Calculated properties

We ran r²SCAN on a single Ar atom inserted into amorphous Ta36Si14N50 (in one cell, at the highest saddle of the easiest endless path, with nearby atoms N 2.44, N 2.45, Ta 2.48, Ta 2.55, Si 2.59, N 2.63, Si 2.67, N 2.74, N 2.76, Ta 2.95, Ta 3.01 Å away) (remark: a learned potential made the glass; no mode is imaginary here, as the unstable one also moves the host) and found that its Ar vibrational frequency (frozen host, lowest of three modes) is 183 cm⁻¹, its second-highest of the three vibrational frequencies of Ar in the frozen host is 273 cm⁻¹ and its highest of the three local vibrational mode (LVM) frequencies of Ar in the frozen host is 341 cm⁻¹.